First-principles data

Calculations on gaseous SiCl3(dmp)⁻ (doublet, anion of: trichloro(3-dimethylaminopropyl)silane) with ωB97X-D3(BJ) yield a Hirshfeld charge on the Si atom of 0.18 e, a least positive Hirshfeld charge on one Cl atom of -0.34 e, a most positive Hirshfeld charge on one Cl atom of -0.27 e, a Hirshfeld charge on the 3-dimethylaminopropyl ligand of -0.25 e, a Hirshfeld spin population on the Si atom of 0.54 and a lowest Hirshfeld spin population on one Cl atom of 0.07.
Calculations on gaseous SiOI2 (name: diiodooxosilicon) with ωB97X-D3(BJ) yield a Hirshfeld charge on the Si atom of 0.39 e, a Hirshfeld charge on the O atom of -0.45 e and a Hirshfeld charge on each I atom of 0.03 e.
Calculations on gaseous SiCl2(OH2) (name: aquadichlorosilicon) with ωB97X-D3(BJ) yield a Hirshfeld charge on the Si atom of 0.18 e, a Hirshfeld charge on each Cl atom of -0.20 e and a Hirshfeld charge on the aqua ligand of 0.23 e.
With ωB97X-D3(BJ), we obtain for gaseous SiMe3 (name: trimethylsilyl radical) a Hirshfeld charge on the Si atom of 0.27 e, a Hirshfeld charge on each methyl ligand of -0.09 e, a Hirshfeld spin population on the Si atom of 0.76 and a Hirshfeld spin population on each methyl ligand of 0.08.
With ωB97X-D3(BJ), we obtain for gaseous SiFCl3 (name: trichlorofluorosilane) a Hirshfeld charge on the Si atom of 0.42 e, a Hirshfeld charge on the F atom of -0.18 e and a Hirshfeld charge on each Cl atom of -0.08 e.
Calculations on gaseous SiBr(OMe)⁻ (doublet, anion of: bromo(methoxo)silicon) with ωB97X-D3(BJ) yield a Hirshfeld charge on the Si atom of -0.24 e, a Hirshfeld charge on the Br atom of -0.42 e, a Hirshfeld charge on the methoxo ligand of -0.34 e, a Hirshfeld spin population on the Si atom of 0.82, a Hirshfeld spin population on the Br atom of 0.07 and a Hirshfeld spin population on the methoxo ligand of 0.11.
With ωB97X-D3(BJ), we obtain for gaseous SiH(OMe) (name: hydrido(methoxo)silicon) a Hirshfeld charge on the Si atom of 0.25 e, a Hirshfeld charge on the lone H on the central Si of -0.12 e and a Hirshfeld charge on the methoxo ligand of -0.13 e.
With ωB97X-D3(BJ), we obtain for gaseous SiF2(NHtBu)⁻ (singlet, anion of: (tert-butylamido)difluorosilicon) a Hirshfeld charge on the Si atom of -0.06 e, a Hirshfeld charge on each F atom of -0.29 e and a Hirshfeld charge on the tert-butylamido ligand of -0.35 e.
With ωB97X-D3(BJ), we obtain for gaseous SiMe2Ph (name: dimethyl(phenyl)silicon) a Hirshfeld charge on the Si atom of 0.27 e, a Hirshfeld charge on each methyl ligand of -0.08 e, a Hirshfeld charge on the phenyl ligand of -0.11 e, a Hirshfeld spin population on the Si atom of 0.72, a Hirshfeld spin population on each methyl ligand of 0.08 and a Hirshfeld spin population on the phenyl ligand of 0.12.
Calculations on gaseous SiH(NMe2)⁺ (doublet, cation of: (dimethylamido)hydridosilicon) with ωB97X-D3(BJ) yield a Hirshfeld charge on the Si atom of 0.69 e, a Hirshfeld charge on the lone H on the central Si of 0.03 e, a Hirshfeld charge on the dimethylamido ligand of 0.28 e, a Hirshfeld spin population on the Si atom of 0.80, a Hirshfeld spin population on the lone H on the central Si of 0.13 and a Hirshfeld spin population on the dimethylamido ligand of 0.07.
Calculations on gaseous Si(OH)(OMe)3 (name: hydroxytrimethoxysilane) with ωB97X-D3(BJ) yield a Hirshfeld charge on the Si atom of 0.55 e, a Hirshfeld charge on the hydroxo ligand of -0.14 e and a Hirshfeld charge on each methoxo ligand of -0.14 e.
With ωB97X-D3(BJ), we obtain for gaseous SiHBrI2⁻ (doublet, anion of: bromodiiodosilane) a Hirshfeld charge on the Si atom of 0.06 e, a Hirshfeld charge on the H atom of -0.10 e, a Hirshfeld charge on the Br atom of -0.24 e, a Hirshfeld charge on each I atom of -0.36 e, a Hirshfeld spin population on the Si atom of 0.43 and a Hirshfeld spin population on the H atom of 0.02.